Simulation summary

crystal; symmetry; case; functional; remark; result
orthorhombic Sc5As2Se(011) slab; Pnma; As termination above Sc; r2SCAN meta-GGA; -; outward shift δz of outer As atoms with respect to mid-slab -0.12 Å
monoclinic zirconium(IV) oxide; -; Se_O, site 4e at 0.43 0.17 0.66, in the growth that favours it most; r2SCAN with HSE06 band edges; further charges may be stable; energy of formation for net charge -2 with the electron chemical potential at the VBM 13.39 eV
fluorite-type cobaltous fluoride(331) slab; -; half a plane of F termination above half a plane of Co, half a plane of F and F, from the bulk band edges; r2SCAN+U; -; CBM depth below vacuum 2.61 eV
LuBr3; R-3; -; r2SCAN+rVV10; -; "energy cost of exfoliation per unit area (ΔE_exf) 11.0 meV/Å^2; energy of exfoliation 57 meV per atom; ionization potential (IP) of the isolated layer 7.73 eV; electron affinity E_EA of the free-standing monolayer 3.00 eV"